* non-crystalline In-Ga oxide of metal composition In:Ga = 1:5, Ga atom (bonded to 4 O; 3.67 Å from the defect) at an O vacancy (charge 0; the missing O was bonded to 1 In and 2 Ga; nearest metals In at 1.8 Å, Ga at 1.8 Å, Ga at 3.0 Å, Ga at 3.1 Å and Ga at 3.5 Å): r2SCAN meta-GGA (remark: such values missed their lab check; a learned potential made the glass; the sign means little, as η is near 1) quadrupole interaction constant C_Q of the ⁷¹Ga nucleus 19.2 MHz, EFG asymmetry parameter η 0.93
* amorphous Ga-Zn oxide (Ga:Zn = 2:1), Ga atom (bonded to 4 O at 1.83 to 1.87 Å) (the highest in coupling of 3 such), defect-free, quenched sample 6: r²SCAN with semicore states (remark: such values missed their lab check; a learned potential made the glass) quadrupole interaction constant C_Q of the ⁷¹Ga nucleus 8.5 MHz